Calculated properties

r2SCAN+U gives the (10-10) facet of PdNiZnF6 (#163) (terminated by ZnF2 (out of ZnNiF4), with NiF2 (out of ZnNiF4) and Pd2F4 beneath) a magnetization integrated within the sphere around each topmost Ni atom of 1.74 μ_B and a magnetization integrated within the sphere around each topmost Pd atom of 0.00 μ_B.
r2SCAN meta-GGA gives the (021) surface of EuPdIn2 (Cmcm) (ending in Eu over In) a magnetization integrated within the sphere around each topmost Eu atom of 6.87 μ_B.